rutile TiO2 (space group P42/mnm), +1.5% shear strain between [001] and [100] | rev-vdW-DF2 (remark: doubtful: the cell may not be fully relaxed) | electron effective mass 0.85 m₀ [experiment: unstrained TiO2 (anatase, I41/amd): electron mass 1 m_e (approximate)]
Sc3Ga2Al3N8 (space group P3m1) | PBEsol | electron effective mass 0.30 m₀
Sc2Ge2Te5 (space group P-3m1) | LDA | electron effective mass 0.58 m₀
TiSi5N8 (space group R-3m) | PBE | electron effective mass 0.65 m₀
SrPbF4 (space group P4/nmm), on the lattice of BaPbF4 | r2SCAN+D3(BJ) | electron effective mass 0.67 m₀
ordered Ba0.5Ca0.5TiO3 (space group Imm2) | PBEsol | electron effective mass 0.87 m₀
CdF2 (space group P42/mnm), +2.4% biaxial strain in the (001) plane | r2SCAN | electron effective mass 0.45 m₀ [experiment: unstrained CdF2 (Fm-3m): electron mass 0.4 m_e]
Ba2SrTi3O9 (space group Cmmm), -2.25% uniaxial strain along [001] | LAK | electron effective mass 0.67 m₀
Mg3N2O8 (space group P21/c), +2% uniaxial strain along [001], other dimensions held | PBE | electron effective mass 0.50 m₀
hexagonal GeSb4Te7 (space group P-3m1), -2% biaxial strain in the (0001) plane | rVV10 (remark: doubtful: the gap is so narrow that the bands may be inverted) | electron effective mass 0.10 m₀
ordered YIn0.5Ga0.5O3 (space group R3), at 12 GPa | WC | electron effective mass 0.35 m₀
Te-I | PBE (remark: doubtful: the gap is so narrow that the bands may be inverted) | electron effective mass 0.05 m₀ [experiment: electron mass 0.08 m_e]